Calculated properties

rhombohedral CdInSbSe(11-20) (#160), 13.4 Å thick by HSE06 hybrid DFT → electron affinity χ 4.0 eV